Si: the Si(001) surface with 1 Si and 4 H added, structure 84ac94 by r2SCAN => energy referenced to the starting point -0.30 eV